formula	case	theory	remark	migration barrier for a neighbouring W atom jumping into the vacancy [eV]
W vacancy (V_W) in amorphous WN	mean value over the sites sampled	RPBE on r²SCAN geometries	not checked against measurements; a learned potential made the glass; sites were chosen for an easy hop of the host's atom	1.18